First-principles data

DFT (r2SCAN) run on orthorhombic Ag4PoSe in Amm2 finished: imaginary part of the dielectric constant due to interband transitions at 3 eV = 10, imaginary part of the dielectric constant due to interband transitions at 5 eV = 10